Simulation summary

Cu2CdSn3S8 (R-3m, rhombohedral) / r²SCAN+rVV10 / energy of formation: -0.54 eV per atom
Cu4Al7GeO16 (P2/m, monoclinic) / r²SCAN+U / energy of formation: -2.48 eV per atom
Sr2MnSi2O7 (P-421m) / r²SCAN+U+rVV10 / energy of formation: -3.13 eV per atom
SnVO4 (I41md, tetragonal) / DFT (r2SCAN) / energy of formation: -2.20 eV per atom
Ag2Ga2SeS3 (C2, monoclinic) / r²SCAN+rVV10 / energy of formation: -0.59 eV per atom
Ca2Pt2Si (C2/c) / DFT (r2SCAN) / energy of formation: -1.08 eV per atom
LiMgSb (F-43m, cubic) / DFT (r2SCAN) / energy of formation: -0.45 eV per atom
Sc2RuSi2 (C2/m, monoclinic) / DFT (PBEsol) / energy of formation: -0.93 eV per atom